First-principles data

compound, system, method, remark, e²qQ/h of ⁴⁷Ti [MHz]
rutile (TiO2), "titanium-site tungsten, charge 0, spin 1, about Cs symmetry, nucleus: Ti with 6 O at 1.93 to 2.00 Å, 3.56 Å from the atom with the most spin", r2SCAN on HSE06 geometries, not checked against measurements, -8.53
ferroelectric orthorhombic HfO2, "complex formed by a native oxygen interstitial and hafnium-site titanium, charge +1, spin 1/2, about C1 symmetry, nucleus: Ti with 8 O at 1.91 to 2.70 Å, part of the defect, 2.16 Å from the atom with the most spin", r2SCAN on HSE06 geometries, "not checked against measurements; this charge is never the stable one; the electron may be partly the host's own; the sign means little, as η is near 1", -34.7